Computed values

Task: estimate the LDA result for BaSrIrBiO₆ (space group P1) (remark: doubtful: it includes the strain energy of another functional's geometry).
Answer: mixing energy relative to Ba₂IrBiO₆ and Sr₂IrBiO₆ in the P1̄ structure 7.946 meV/atom